Simulation summary

Task: estimate the DFT (LDA) result for ordered NaMnAs0.5Sb0.5 (space group P4mm, tetragonal) (ε_biax = -0.75% in the (001) plane).
Answer: net moment 0.00 μB/atom

Q: What does DFT-r2SCAN give for Cs4Fe2O5 (cesium iron oxide) (space group C2/c, monoclinic)?
A: The net moment is 0.00 μB/atom.

Q: What does rVV10 give for F1 Mo1 P1 (space group P-6m2, hexagonal)?
A: The net moment is 0.10 μB/atom.

Q: What does DFT-PBEsol give for Pr3InO (praseodymium indium oxide) (space group Pm-3m, cubic)?
A: The net moment is 1.43 μB/atom.